Computed values

At the LDA+U level, tetragonal FeLuNS (P4/mmm) (remark: not the ground state) shows a magnetic moment of 1.0 μ_B/atom. At the AM05 level, Fe2Co (I4/mmm) shows a magnetic moment of 2.3 μ_B/atom.